theta-alumina, silicon substitutional on aluminum neighboring an oxygen-site vacancy, in its lowest form at each charge by HSE06 hybrid DFT (remark: the supercell may bias an open shell's anisotropy; not checked against measurements) -> transition level above the valence band top at a hydrostatic volume change of -1.5% (0/-1) 6.057 eV, transition level above the valence band top at a hydrostatic volume change of +1.5% (0/-1) 5.955 eV, transition level above the valence band top at -2% biaxial strain in the (001) plane (0/-1) 6.112 eV, transition level above the valence band top at +2% biaxial strain in the (001) plane (0/-1) 5.860 eV, transition level above the valence band top at -1% strain under uniaxial stress along [100] (0/-1) 5.993 eV, transition level above the valence band top at +1% strain under uniaxial stress along [100] (0/-1) 6.020 eV
GaN(0001) with H background coverage around the reaction site, reaction CH3* + H* → CH4(g) (recombinative desorption) at two neighbouring top atoms (In-CH3 and Ga-H), H on three top atoms in four, 1.05 nm² cell by transition-state theory on HSE06-D3(BJ)//r2SCAN+rVV10 (remark: r2SCAN+rVV10 missed its lab check on barriers) -> log10 of the rate constant of crossing the barrier in s⁻¹ (700 °C) -0.9, log10 of the rate constant of crossing the barrier in s⁻¹ (900 °C) 1.5, log10 of the rate constant of crossing the barrier in s⁻¹ (1100 °C) 3.1
rhombohedral NiTe (nickel(II) telluride) (space group R-3m), r2SCAN structure by DFT (PBEsol) (remark: without dispersion, so weakly bound layers or chains may lie too far apart) -> product ρλ of resistivity and mean free path (constant mean free path, along a) 10.4 ×10⁻¹⁶ Ω m², product ρλ of resistivity and mean free path (constant mean free path, along c) 14.7 ×10⁻¹⁶ Ω m², product ρλ of resistivity and mean free path (constant mean free path, from the conductivity's mean over directions) 11.5 ×10⁻¹⁶ Ω m²
orthorhombic TiSi2 (titanium disilicide) (space group Cmcm), freestanding 0.53 nm thick membrane with (001) surface orientation, made, 3 atomic layers, 300 K, current along [1-10] by r2SCAN meta-GGA (remark: not checked against measurements) -> ballistic conductance per width 4.46 G₀/nm, ballistic conductance per cross-sectional area 0.647 ×10¹⁵ S/m², ratio to the bulk's ballistic conductance per area 2.72, ratio to the bulk's conductivity (at the same constant relaxation time) 4.61
amorphous InGaZnO4 of low density (5.24 g/cm³), In atom (bonded to 6 O; 3.64 Å from the defect) at an O vacancy holding one H (charge -1; as H on metal; the missing O was bonded to 1 In, 2 Ga and 1 Zn; nearest metals Zn at 1.6 Å, In at 2.0 Å, Ga at 2.3 Å, In at 3.2 Å and Ga at 3.4 Å) by r2SCAN meta-GGA (remark: not checked against measurements; a learned potential made the glass; it may ionize in a larger cell; metals trap two of the electrons, and in HSE06 such forms are almost never as stable as charge +1; without the cell's charged background, about 0.2 eV higher per unit of positive charge; with the core hole its sign may differ) -> initial-state In 1s binding-energy shift (relative to its element's mean in the defect-free film) -0.31 eV, initial-state In 1s binding-energy shift (relative to the same atom without the defect) -0.36 eV
Ti substituting for Co at the coincidence interface of Si-terminated CoSi2(111) with β-Si3N4(0001), one solute atom per 0.49 nm², matched at 4:1 surface cells, rotated by 0°, Si3N4 strained by -1.2% and -1.2% by r2SCAN meta-GGA (remark: not checked against measurements; an idealized interface, with no sites tried inside the Si3N4) -> segregation energy from a substitutional site in bulk CoSi2 (negative if bound) (most stable site) -0.56 eV
c-[CCH2CH2CH(O)CHCH2CH2CH]* + O* → c-[CCH(O)CH2CH2CCHCH2CH2]* + OH* on Ru(0001) by rev-vdW-DF2 -> C-H distance in the transition state (breaking bond) 1.60 Å, H-O distance in the transition state (forming bond) 1.29 Å, magnitude of the transition state's imaginary frequency (rigid slab) 1500 cm-1, net Bader charge on the adsorbate in the transition state -1.70 e, zero-point correction to the forward barrier -0.14 eV
clean Si(001)-2×1, band of the antisymmetric N-H stretch of NH2 bonded to Si (one mode per cell) at the reacting site after the step NH3(g) → NH2* + H* (at the two atoms of one dimer (bare Si and bare Si)), 2.4 nm² cell by r2SCAN+rVV10 (remark: not checked against measurements; this method's intensities are noisy on Si and Ge, and weak ones by twofold or more; the product may have lower forms) -> infrared intensity (per cell, field normal to the surface) 1.3 km/mol
amorphous indium gallium oxide with an atomic In:Ga ratio of 1:1, H atom (of a hydroxyl; nearest O at 0.979 and 1.96 Å; its O has Ga at 1.90 Å (which has 4 O), In at 2.28 Å (6 O), In at 2.56 Å (7 O)) at interstitial H (charge +1; as a hydroxyl; nearest metals Ga at 2.4 Å, In at 2.7 Å, Ga at 3.0 Å, Ga at 3.0 Å and In at 3.1 Å) by HSE06 on r2SCAN geometries (remark: such values missed their lab check, which had only other elements; a learned potential made the glass) -> quadrupole coupling C_Q of ²H 0.257 MHz, field-gradient asymmetry η 0.08
cleavage of the SnH3–Br bond in gas-phase SnH3Br by CCSD(T)//ωB97X-D3(BJ) (remark: not checked against measurements) -> bond dissociation energy at 0 K 3.38 eV
reaction SiH3I* → SiH2I* + H* on Ru/Si-terminated CsCl-type RuSi(110) by optB88-vdW//rev-vdW-DF2 (remark: not checked against measurements; a pose with a barely broken bond is lower) -> reaction energy (each species adsorbed separately) -0.20 eV
monoclinic HfO2(010) slab contacted on both sides by TiN(001), with a surplus of 3.7 O atoms nm⁻², Ti atom (bonded to 2 O at 1.91 to 2.51 Å and 5 N at 2.11 to 2.40 Å; bonded to the added O; 0.3 Å outside the electrode's outer plane) at interstitial O (2.0 Å into the monoclinic HfO2(010) from the electrode's outer plane) in a stack by PBEsol ΔSCF on r2SCAN geometries (remark: atoms' shifts narrowly missed their lab check; one small model of the interface; includes a wider rearrangement of the stack) -> core-level Ti 2p binding-energy shift (relative to the same atom without the defect) 0.45 eV, initial-state part of the Ti 2p shift (relative to the same atom without the defect) 0.45 eV, final-state (screening) part of the Ti 2p shift (relative to the same atom without the defect) 0.00 eV
substitutional Ni at the Co site 3.0 Å below the Co/Si-terminated CoSi(100) surface by r2SCAN+rVV10 on rescaled rev-vdW-DF2 geometries (remark: the same calculation in rev-vdW-DF2 missed its lab check on pure metals; the slab may have a lower magnetic state) -> segregation energy (from the like site 4.3 Å deep, negative if this site is favored) -0.04 eV
gas-phase ion-pair dissociation e⁻ + SbBr2 → SbBr⁺ + Br⁻ + e⁻ by PBE0-D3(BJ)//ωB97X-D3(BJ) (remark: not checked against measurements) -> thermochemical threshold energy at 0 K 7.72 eV
wurtzite GaN with Mg on 4.17% of the cation sites and Zr on 4.17% of the cation sites, stress-free, one quasi-random Ga44Mg2Zr2N48 cell, single domain by HSE06 hybrid DFT (remark: not checked against measurements) -> elastic constant C11 344 GPa, elastic constant C12 133 GPa, elastic constant C13 103 GPa, elastic constant C33 360 GPa, elastic constant C44 94 GPa
monoclinic arsenic triselenide (space group P2_1/c), aluminum interstitial, in the growth that favours it most, with chemical potentials relative to the elements of -2.13 eV for Al by r2SCAN+rVV10 with HSE06 band edges (remark: a lower state may be missing; not checked against measurements) -> formation energy with Fermi level at valence band top (charge +3) -0.14 eV, formation energy with Fermi level at valence band top (charge +1) 1.27 eV, formation energy with Fermi level in mid gap 2.27 eV
N–Si bond cleavage in adsorbed SiN, leaving N* and Si*, on RhAl(110) with mixed Al/Rh termination by optB88-vdW//rev-vdW-DF2 (remark: the same calculation in rev-vdW-DF2 missed its lab check; only an estimate, as no saddle converged) -> activation barrier from the adsorbed reactant 1.14 eV
3C-gallium phosphide, phosphorus-site vacancy, in its lowest form at each charge by DD-r2SCAN (remark: not checked against measurements) -> relaxation volume (charge +1, Fermi level at the valence band top) -6.3 Å³, relaxation volume (charge +1, Fermi level at the conduction band bottom) -9.1 Å³, slope of the formation energy with tensile biaxial strain in the (001) plane (charge +1, Fermi level at the valence band top, minimum over orientations) 30 meV/%, slope of the formation energy with tensile biaxial strain in the (001) plane (charge +1, Fermi level at the valence band top, maximum over orientations) 62 meV/%, slope of the formation energy with tensile strain under uniaxial stress along [110] (charge +1, Fermi level at the valence band top, minimum over orientations) -5 meV/%, slope of the formation energy with tensile strain under uniaxial stress along [110] (charge +1, Fermi level at the valence band top, maximum over orientations) 65 meV/%
one Y atom on free-standing monolayer 1H-TaS2 with two S vacancies, one in each face and as close as they can be by r2SCAN+rVV10 on rev-vdW-DF2 geometries (remark: this method missed its lab check; noisy, as this method makes the sheet falsely magnetic; a lower state that displaces an atom of the sheet isn't counted) -> binding energy (at its deepest site, against the free atom, positive if bound) 6.55 eV, energy relative to an adatom on the pristine sheet (at its deepest site) -0.03 eV
aqueous cleavage of the Si-O bond of Si(CH(CH3)2)(OH)2-OSiH3 (a cluster model of a low-k film or a silane's monolayer) by water (helped by H3PO4), 3 further explicit waters, etchant at 1 mol/L, associative path by ωB97M-V/SMD//B3LYP-D4 (remark: this method missed its lab check; in ωB97M-V/SMD it lies below a neighboring minimum, so is no barrier from that side) -> Gibbs energy of the second transition state relative to the separated reactants (Si-O breaks and H transfer, 25 °C) 90.6 kJ/mol
an O vacancy near the interface of SiO2 on the polar faces of GaN, 0.7 Å into the amorphous SiO2 from interface 1, the Ga face, (0001), of GaN against SiO2, total charge +2, reaction: H in the O vacancy + H on a nearby anion → the vacancy + H2 by r2SCAN meta-GGA (remark: one path at one site in one model; not checked against measurements) -> reverse barrier 0.99 eV
*CHCHNH2 → *CHCHNH + *H on NiSi2(111) (Si-terminated) by harmonic transition-state theory on rev-vdW-DF2 (remark: this method missed its lab check on barriers) -> log10 of the forward rate constant in s⁻¹ (200 °C) 5.3, log10 of the forward rate constant in s⁻¹ (300 °C) 6.4, log10 of the forward rate constant in s⁻¹ (400 °C) 7.2, log10 of the backward rate constant in s⁻¹ (300 °C, per site at unit coverages) 2.9
gas-phase dissociation YMe3 → YMe2 + CH3 by CCSD(T)//ωB97X-D3(BJ) (remark: not checked against measurements) -> bond dissociation energy at 0 K 2.82 eV
H interstitial near the interface between HfO2/SiO2 and Si0.75Ge0.25(001) strained to Si, 0.7 Å into the amorphous SiO2 from interface 4, the lower (001) face of Si0.75Ge0.25 against SiO2, bonded to 1 O at charge +1, bonded to 1 Si at charge -1 by TASK (remark: one site in one model; shallow levels aren't counted; its depth differs with its charge) -> stable charge across the gap of Si0.75Ge0.25 -1 e